Simulation summary

Task: estimate the DFT-r2SCAN result for the (001) WMo$_2$ surface [Fmmm].
Answer: work function 4.57 eV

Q: What does DFT-r2SCAN give for the (101) MgIrIn$_5$ surface [P4/mmm]?
A: The work function is 3.83 eV.

Task: estimate the DFT-r2SCAN result for the (01$\bar{1}$5) Sc$_2$Co$_3$Cu surface [R$\bar{3}$m].
Answer: work function 3.89 eV

Q: What does DFT-r2SCAN give for the (061) Ti$_3$Zn$_2$Al$_2$ surface [Cmmm]?
A: The work function is 4.09 eV.

Task: estimate the DFT-r2SCAN result for the (01$\bar{1}$3) PdTe$_5$ surface [P$\bar{3}$m1].
Answer: work function 4.75 eV

Task: estimate the DFT-r2SCAN result for the (110) Li$_3$YMg$_4$ surface [Im$\bar{3}$m].
Answer: work function 3.12 eV

Task: estimate the r2SCAN+rVV10 result for the (10-10) surface of Hf2S [P63/mmc].
Answer: work function 4.26 eV

Task: estimate the DFT-r2SCAN result for the (310) Ba$_4$ZnO surface [Cmcm].
Answer: work function 2.33 eV